Computed values

PBEsol predicts that ordered In0.6Al0.4N in I-4m2 has a hole mass (harmonic mean over directions) of 0.221 m_e.
r2SCAN+D3(BJ)-ATM predicts that Li1 O6 Ta1 Te1 in Imma has a hole mass (harmonic mean over directions) of 1.324 m_e.
PBE predicts that alpha-gallium phosphate (biaxially strained by +1.5% in the (0001) plane, cell otherwise fixed) (remark: doubtful: the differences between the cells may be largely numerical noise or rounding) has a hole mass (harmonic mean over directions) of 5.715 m_e.
PBEsol gives Hf2 N8 Sn3 Zr1 in P1 (remark: doubtful) a hole mass (harmonic mean over directions) of 2.949 m_e.
LAK predicts that Al3 La2 O9 Sc1 in Cmmm has a hole mass (harmonic mean over directions) of 0.865 m_e.
LDA gives ordered In0.8Ga0.2P in I-4m2 a hole mass (harmonic mean over directions) of 0.119 m_e.
r2SCAN gives ordered Mg0.75Hg0.25O in Cm (remark: doubtful) a hole mass (harmonic mean over directions) of 2.568 m_e.
PBEsol predicts that lithium scandium tetrafluoride in R-3m ([0001], [1-100] shear strain component = +1.5%) (remark: doubtful) has a hole mass (harmonic mean over directions) of 2.330 m_e.
vdW-DF2 predicts that Al1 As1 Ga5 P5 in Cm has a hole mass (harmonic mean over directions) of 0.235 m_e.
PBEsol gives silver chromite in C2/m (using the NaCrO2 cell parameters) a hole mass (harmonic mean over directions) of 1.861 m_e and a largest spin moment on one atom of 2.279 μB.
PBEsol gives O6 Sn1 Sr2 Ti1 in Pmm2 (pressurized to 2.5 GPa) (remark: doubtful) a hole mass (harmonic mean over directions) of 1.091 m_e.
PBEsol predicts that HfZrO4 in Pmmn (at 3 GPa) (remark: doubtful) has a hole mass (harmonic mean over directions) of 1.166 m_e.
PBE gives Al1 O8 Ti2 V1 in I-4 a hole mass (harmonic mean over directions) of 2.108 m_e.
GLLB-SC gives ordered Sn0.5Si0.5C in P3m1 (using the PbSiC2 cell parameters) a hole mass (harmonic mean over directions) of 0.438 m_e.
LDA predicts that ordered Si0.5Ge0.5 in R-3m (under uniaxial strain of +1.5% in the [0001] direction, other dimensions fixed) (remark: doubtful: the gap is so narrow that the bands may be inverted) has a hole mass (harmonic mean over directions) of 0.143 m_e.
r2SCAN predicts that ordered AlP0.5As0.5 in R3m has a hole mass (harmonic mean over directions) of 0.301 m_e.
PBEsol gives chalcopyrite copper aluminum ditelluride a hole mass (harmonic mean over directions) of 0.227 m_e.
PBE+D3(BJ) gives a free-standing 2D crystal of mercuric bromide (remark: doubtful) a hole mass (harmonic mean over directions) of 1.376 m_e.
r2SCAN gives ordered NaTa0.5Nb0.5O3 in R3 (remark: doubtful) a hole mass (harmonic mean over directions) of 2.529 m_e.
r2SCAN gives O6 Sn1 Sr2 Zr1 in I4/m (biaxially strained by +1.5% in the (001) plane, cell otherwise fixed) (remark: doubtful) a hole mass (harmonic mean over directions) of 2.151 m_e.
PBEsol predicts that ordered SrHf0.5Ti0.5O3 in Pmm2 (+2.4% isotropic strain within the (001) plane) (remark: doubtful) has a hole mass (harmonic mean over directions) of 1.450 m_e.
rev-vdW-DF2 gives Al1 As2 In2 P1 in Imm2 ([010], [001] shear strain component = +3%) (remark: doubtful: the gap is so narrow that the bands may be inverted) a hole mass (harmonic mean over directions) of 0.066 m_e.
r2SCAN+rVV10 predicts that Bi1 O6 Pb2 Ta1 in Pmm2 (remark: doubtful) has a hole mass (harmonic mean over directions) of 1.361 m_e.
PBEsol gives a sheet of GaSBr (+0.5% biaxial strain in its plane) a hole mass (harmonic mean over directions) of 0.437 m_e, an energy relative to the unstrained cell of 0.310 meV/atom and a mean in-plane stress, positive in tension of 0.468 N/m.
RPBE predicts that BaSrNb4O12 in P2/m has a hole mass (harmonic mean over directions) of 1.226 m_e.
WC gives Ge3 N2 O3 in Cmc21 (remark: doubtful) a hole mass (harmonic mean over directions) of 0.721 m_e.
PBEsol gives rutile titanium dioxide a hole mass (harmonic mean over directions) of 2.917 m_e. Experimentally, TiO2 (anatase, I41/amd) has a hole mass of 0.8 m_e.
GLLB-SC gives germanium carbide in R-3m (pressurized to 4.5 GPa) a hole mass (harmonic mean over directions) of 0.858 m_e.
GFN1-xTB (tight binding) gives B5 N2 P3 in Imm2 a hole mass (harmonic mean over directions) of 0.359 m_e, a shear modulus (Hill average) of 181.7 GPa and a Young's modulus (Hill average) of 427.7 GPa.
SCAN predicts that ordered Ta0.25Nb0.75N in Pmm2 (uniaxial strain ε = -1.5% along [010]) (remark: doubtful) has a hole mass (harmonic mean over directions) of 0.171 m_e.
rev-vdW-DF2 predicts that Ge2 Sc2 Se5 in P-3m1 has a hole mass (harmonic mean over directions) of 0.668 m_e.
LDA predicts that ordered Cs0.5Rb0.5LuSe2 in P1 has a hole mass (harmonic mean over directions) of 0.370 m_e.